DFT results

SrCu(SeO3)2 in C2/c was studied in r2SCAN shifted to the HSE06 gap, where its index of refraction at 589 nm along a principal axis tilted 35° from a equals 1.70, its RI at 589 nm (35° from the c axis) equals 1.87 and its nb(589 nm) equals 1.91.

Mg3Ge6P8 in P4_332 was studied in r²SCAN, where its bulk elastic modulus equals 52 GPa.

BiNbF10 in P-1 was studied in r2SCAN+rVV10, where its second-order elastic constant C11 equals 49.9 GPa, its second-order elastic constant C12 equals 13.0 GPa, its second-order elastic constant C13 equals 4.4 GPa, its second-order elastic constant C22 equals 36.1 GPa, its second-order elastic constant C23 equals 4.8 GPa and its second-order elastic constant C33 equals 25.7 GPa.

Within r²SCAN, MgSc3Hf2N6 in C2/m is found to have a Mg-site Vzz of 0.17 ×10²¹ V/m², a (Vxx − Vyy)/Vzz at the Mg site of 0.16, a Mg NQCC (absolute value) of 0.817 MHz, a highest NQR transition frequency for Mg of 0.244 MHz, a Hf-site Vzz of -3.04 ×10²¹ V/m² and a (Vxx − Vyy)/Vzz at the Hf site of 0.52.